Q: What does transition-state theory on optB88-vdW//r2SCAN+rVV10 give for the reaction C4H9S* → C4H9* + S* at a full inhibitor layer of butanethiol (bound by BuSH → C4H9S* + ½ H2; 6.1 per nm²) on clean Cu(111) (supercell area of 1.48 nm²) (remark: r2SCAN+rVV10 missed its lab check on layers' densities and losses; the product can fall back, so it assumes a further step that takes 1 s; the products may lie far above their lowest places)?
A: The log10 of the net rate per site in s⁻¹, ignoring competing reactions (150 °C) is -14.8, the log10 of the net rate per site in s⁻¹, ignoring competing reactions (250 °C) is -12.0, the log10 of the net rate per site in s⁻¹, ignoring competing reactions (350 °C) is -10.1 and the log10 of the net rate per site in s⁻¹, ignoring competing reactions (450 °C) is -8.7.

Task: estimate the transition-state theory on r2SCAN+rVV10 result for the reaction Hthd → thd* + H* (by O-H scission; Hthd = 2,2,6,6-tetramethyl-3,5-heptanedione (enol)) on bare Mo(110) (1.54 nm² cell, gas at 10 Pa) (remark: this method missed its lab check on sticking probabilities).
Answer: log10 of the net rate per site in s⁻¹, ignoring competing reactions (150 °C) 4.3, log10 of the net rate per site in s⁻¹, ignoring competing reactions (250 °C) 4.2, log10 of the net rate per site in s⁻¹, ignoring competing reactions (350 °C) 4.2 and log10 of the net rate per site in s⁻¹, ignoring competing reactions (450 °C) 4.2

Q: What does transition-state theory on optB88-vdW//r2SCAN+rVV10 give for the reaction N-H* + Ru(dmpd)2 → N-Ru(dmpd)* + Hdmpd (Ru(dmpd)2 = bis(2,4-dimethylpentadienyl)ruthenium) at a full inhibitor layer of acetic acid (bound by AcOH + NH2* → C2H3O2* + NH3; 4.3 per nm²) on amorphous Si3N4 with surface densities of 4.3 NH2 and 4.3 NH per nm² (1.16 nm² surface unit cell, gas-phase pressure of 10 Pa) (remark: not checked against measurements; a higher saddle may lie on the way; a spectator ligand has slipped on or left its metal; its edge-sharing tetrahedra may be unusually reactive; one patch of a glass that a learned potential made; the slab has a lower form; with estimated vibrations)?
A: The log10 of the net rate per site in s⁻¹, ignoring competing reactions (150 °C) is -30.9, the log10 of the net rate per site in s⁻¹, ignoring competing reactions (250 °C) is -25.5 and the log10 of the net rate per site in s⁻¹, ignoring competing reactions (350 °C) is -21.7.

Task: estimate the transition-state theory on optB88-vdW//r2SCAN+rVV10 result for the reaction O-H* + HfCp(NMe2)3 → O-Hf(C5H5)(NMe2)2* + HNMe2 (HfCp(NMe2)3 = (cyclopentadienyl)tris(dimethylamido)hafnium) at a full inhibitor layer of trimethoxy(propyl)silane (bound by Si(nPr)(OMe)3 + H* → SiC5H13O2* + CH4O; 2.8 per nm²) on a-SiO2 slab with 4.1 surface OH per nm² (1.45 nm² surface unit cell, gas-phase pressure of 10 Pa) (remark: not checked against measurements; a higher saddle may lie on the way; a spectator ligand has slipped on or left its metal; no saddle was found; one patch of a glass that a learned potential made; the products lie above the transition state; the slab has a lower form; with estimated vibrations).
Answer: log10 of the net rate per site in s⁻¹, ignoring competing reactions (150 °C) -31.5, log10 of the net rate per site in s⁻¹, ignoring competing reactions (250 °C) -26.3 and log10 of the net rate per site in s⁻¹, ignoring competing reactions (350 °C) -22.7